First-principles data

Q: What does rev-vdW-DF2 give for adsorbed NH3 on Ir(111) (cyclopentadienyl precoverage 1.2 nm⁻²) (cell cross-section 1.61 nm^2)?
A: The shortest bond from adsorbate N to surface Ir is 2.15 Å and the longest N-H bond length within the adsorbate is 1.03 Å.